Formula; Space group; Case; Theory; Remark; Result
AuCoS2; P2/c; (010) surface, 16.6 Å film; DFT-HSE06; -; ionization energy 5.32 eV
TaMoN; P4/nmm, #129; -; PBEsol+DMFT; -; "largest lasting moment of a d shell in the paramagnet 0.000 μB; largest instantaneous moment of a d shell 1.709 μB"
CrRu3; P-6m2, #187; tungsten atom occupying a chromium lattice site, 1-in-9 replacement; DFT-HSE06; doubtful: the cells may differ in a second way, such as a distortion that only some of them made, so their differences needn't come from the stated change; substitution energy -1.61 eV
Sr3GeO5; I4/mcm, #140; indium atom occupying a germanium lattice site, 1-in-4 replacement; DFT-r2SCAN; -; "net spin moment of the cell 1 μB; largest spin moment on one atom 0.232 μB"
Zn2CdHgSe4; I-42m, #121; -; DFT-r2SCAN; -; formation energy -0.66 eV per atom
SrRuRhP2 (100) surface; I-4m2, #119; film thickness 7.9 Å; DFT-HSE06; -; calculated band gap 0.00 eV
PbBi2TeSe3; P2/m, #10; -; rev-vdW-DF2; -; formation energy -0.41 eV per atom
TbSeO3Cl; Pnma; -; SevenNet-0 (machine-learned potential); -; volume 19.6 Å³ per atom
Co3Ni4Cu; P4mm, #99; platinum atom occupying a nickel lattice site (next to 4 Cu and 8 Ni), 12.5% Pt doping; DFT-PBEsol; -; "lattice constant a 2.479 Å; lattice constant c 14.10 Å; mean distance from the doped site to its 12 nearest neighbours 2.540 Å; change in volume per atom 3.131 %"
HfPdAu2 (001) surface; Pmmn, #59; film thickness 10.0 Å; DFT-HSE06; -; work function 4.48 eV
Sn2Pt3S2Se8; P3m1, #156; bromine atom occupying a sulfur lattice site (next to 3 Pt), 1-in-6 replacement; DFT-r2SCAN; -; density of states within about 0.4 eV of the Fermi level 0.200 states/eV per atom
CaF2-type PtAl2; -; titanium atom occupying a platinum lattice site, 1-in-8 replacement; DFT-PBEsol; -; density of states within about 0.4 eV of the Fermi level 0.520 states/eV per atom
L12 Fe3Ge; -; ruthenium atom occupying a germanium lattice site, 1-in-8 replacement; BEEF-vdW; doubtful; net spin moment of the cell 53.87 μB
Ni2SiO4; Fd-3m; Nb substituting for Ni, 1 in 8; DFT-r2SCAN; doubtful: the moment doesn't fit the electron count, so bands are partly filled on this k-mesh; "net spin moment of the cell 13.12 μB; largest spin moment on one atom 1.652 μB"
CaLaPt4In2 (11-20) surface; P-6m2, #187; film thickness 11.5 Å; r²SCAN+SOC; -; calculated band gap 0.00 eV
CuS2C2O6F6; P-1, #2; 2D sheet, 2-layer stack; rVV10; -; cleavage energy 0.18 J/m²